Computed values

crystal & space group & system & method & remark & specific surface energy [J/m²] \\
\hline
Hf$_{3}$Zr$_{3}$GaSb$_{2}$ & P$\bar{6}$2m & (10$\bar{1}$0) facet, 6.5 Å slab & r2SCAN meta-GGA & - & 1.74 \\
Ag$_{3}$AsS$_{4}$ & Pmn2$_{1}$ & (100) facet, 3.9 Å slab & r2SCAN meta-GGA & - & 0.43 \\
V$_{5}$Ir & Cmmm & (010) facet, 18.7 Å slab & HSE06 hybrid DFT & doubtful: it includes the strain energy of another functional's geometry & 3.42 \\
Ba$_{6}$Sr$_{8}$Ni & R$\bar{3}$ & (11$\bar{2}$0) facet, 11.3 Å slab & r2SCAN meta-GGA & - & 0.38 \\
Pt5Al & P4/mmm & (110) surface, 9.8 Å film & MEAM (force field) & - & 2.15 \\
Sr4AuGa & P4/mmm & (110) surface, 10.9 Å film & WC & doubtful: it includes the strain energy of another functional's geometry & 0.64 \\
BaIrO$_{5}$ & P$\bar{1}$ & (001) facet, 13.2 Å slab & MS-PBEl & doubtful: it includes the strain energy of another functional's geometry & 0.25 \\
YZrGe & P4/nmm & (100) facet, 16.5 Å slab & PET-MAD-S 1.6 (machine-learned potential) & - & 1.60 \\